| crystal | case | functional | remark | Ga 2p core-level binding energy shift relative to the Ga average in the defect-free film [eV] |
|---|---|---|---|---|
| low-density amorphous InGaZnO4 (5.24 g/cm³) | Ga atom (neighbours O at 1.82, 1.85 and 1.93 Å; H at 1.55 Å; nearest metal In at 3.00 Å; 1.55 Å from the defect) at an O vacancy holding two H (charge 0; as two H on metals; the missing O was bonded to 2 Ga and 1 Zn; nearest metals Ga at 1.9 Å, Zn at 2.1 Å, Ga at 2.2 Å, In at 3.4 Å and Ga at 3.7 Å) | HSE06 ΔSCF on r2SCAN geometries | not checked against measurements; a learned potential made the glass | 0.24 |